Computed values

| Formula | Symmetry | Theory | Re(ε) at 633 nm | Imaginary part of the dielectric constant at a wavelength of 633 nm |
|---|---|---|---|---|
| YPdGa2Al | I-4m2, #119 | DFT (r2SCAN) | -0.46 | 14 |
| BaCa2Bi2O7 | I4/mmm, #139 | DFT (r2SCAN) | 2.7 | 0.65 |
| Y2Ge2Bi | P4/mbm, #127 | DFT (r2SCAN) | 0.18 | 19 |
| WRuB | Pnma, #62 | DFT (r2SCAN) | 8.8 | 31 |
| τ-Ni20AlB14 | - | DFT (r2SCAN) | -4.1 | 16 |
| Y3CuAl3Sn2 | P-62m, #189 | DFT (r2SCAN) | 3.2 | 26 |
| Cu5Zn2 | C2/c, #15 | DFT (r2SCAN) | -21 | 7.2 |
| Ti4RhIr | C2/m, #12 | DFT (r2SCAN) | 8.0 | 34 |
| Ni3Ge | P63/mmc | DFT (r2SCAN) | -6.0 | 19 |
| Sc2VRu5Si2 | P4/mbm, #127 | DFT (r2SCAN) | 13 | 30 |
| La2Sc2Ga2O | I4/mmm | DFT (r2SCAN) | 2.0 | 15 |
| MgCu5In2 | P4/mmm, #123 | DFT (r2SCAN) | 2.0 | 11 |
| LaMg6Ni6 | Immm, #71 | DFT (r2SCAN) | -10 | 16 |
| Ti3MoPd | Cmcm | DFT (r2SCAN) | -3.0 | 35 |
| Nb2WRh9 | P4/mmm | DFT (r2SCAN) | 8.1 | 44 |
| ScHfIn2 | P4/mmm, #123 | DFT (r2SCAN) | 4.4 | 17 |